According to optB88-vdW+U, Ba2UMnS4O2 (space group I4/mmm, no. 139) (remark: doubtful: it includes the strain energy of another functional's geometry) has an excess enthalpy over a mechanical mixture of Fm-3m Ba2UMnO6 and Fm-3m Ba2UMnS6 of -86.26 meV/atom.